## amorphous InGaZnO4 quenched at 3 K/ps, Ga atom (neighbours O at 1.84, 1.89 and 1.89 Å; nearest metal Zn at 2.95 Å; 1.84 Å from the defect) with the most spin in its sphere at an O vacancy (charge +1; the missing O was bonded to 1 Ga and 2 Zn; nearest metals Ga at 1.8 Å, Zn at 2.1 Å, Zn at 2.1 Å, Zn at 3.2 Å and Zn at 3.5 Å)
LAK on r2SCAN geometries results
remark: a learned potential made the glass; this form is never the stable one in HSE06
s-orbital spin population in the atom's PAW sphere: 0.120 electrons
l = 1 projected spin population in the atom's PAW augmentation sphere: 0.118 electrons
local d spin magnetization in the PAW sphere: -0.001 electrons

## non-crystalline In–Ga–Zn oxide with [In]:[Ga]:[Zn] = 2:1:2, Zn atom (neighbours O at 1.91, 1.94 and 1.96 Å; nearest metal Zn at 2.82 Å; 1.89 Å from the defect) at an O vacancy (charge +1; the missing O was bonded to 2 In and 2 Zn; nearest metals Zn at 1.8 Å, Zn at 1.9 Å, In at 2.2 Å, In at 2.6 Å and Ga at 3.3 Å)
HSE06 on r2SCAN geometries results
remark: a learned potential made the glass; it may ionize in a larger cell; this form is never the stable one in HSE06
s-orbital spin population in the atom's PAW sphere: 0.038 electrons
l = 1 projected spin population in the atom's PAW augmentation sphere: 0.042 electrons
local d spin magnetization in the PAW sphere: 0.010 electrons

## Ga2O3 (amorphous), Ga atom (neighbours O at 1.85, 1.95, 1.97 and 2.01 Å; nearest metal Ga at 2.88 Å; 1.67 Å from the defect) with the most spin in its sphere at an O vacancy (charge +1; the missing O was bonded to 3 Ga; nearest metals Ga at 1.7 Å, Ga at 1.9 Å, Ga at 2.5 Å, Ga at 3.0 Å and Ga at 3.5 Å)
LAK on r2SCAN geometries results
remark: a learned potential made the glass; this form is never the stable one in HSE06
s-orbital spin population in the atom's PAW sphere: 0.071 electrons
l = 1 projected spin population in the atom's PAW augmentation sphere: 0.080 electrons
local d spin magnetization in the PAW sphere: 0.011 electrons

## amorphous Ga-Zn mixed oxide with a molar Ga-to-Zn ratio of 1:5, Zn atom (neighbours O at 1.91, 1.92 and 1.95 Å; nearest metal Zn at 2.89 Å; 1.85 Å from the defect) at an O vacancy (charge +1; the missing O was bonded to 1 Ga and 2 Zn; nearest metals Ga at 1.7 Å, Zn at 1.9 Å, Zn at 2.0 Å, Ga at 3.1 Å and Zn at 3.2 Å)
LAK on r2SCAN geometries results
remark: a learned potential made the glass; this form is never the stable one in HSE06
s-orbital spin population in the atom's PAW sphere: 0.005 electrons
l = 1 projected spin population in the atom's PAW augmentation sphere: 0.020 electrons
local d spin magnetization in the PAW sphere: 0.015 electrons